Calculated properties

With r²SCAN+rVV10, we obtain for AuCoCuSe3 (space group #10) a net moment of 0.00 μB/atom.